At the r²SCAN+D3(BJ) level, gamma-InSe (+2.4% equibiaxial strain in (101̄0)) shows an atomic volume of 31 Å^3/atom. At the r2SCAN level, Ga₂BN₃ [Imm2] shows an atomic volume of 9 Å^3/atom. At the PBEsol level, BaSrRhH₅ [Imm2] (uniaxially strained by +1.2% along [100]) shows an atomic volume of 15 Å^3/atom. According to LDA, ordered Sn₃Te₀.₅Se₀.₅ [Pmm2] (+1.6% equibiaxial strain in (010)) has an atomic volume of 28 Å^3/atom.